bare Cu(111), reaction Mo(PhEt)2 → Mo(PhEt)* + PhEt* (Mo(PhEt)2 = bis(ethylbenzene)molybdenum), 1.48 nm² cell; r²SCAN+rVV10 (remark: this method missed its lab check on barriers; crowded by its periodic images; the adsorbed molecule is an ion; the path was followed in a higher electronic state; the saddle covers only part of the step); activation energy from the adsorbed state 1.44 eV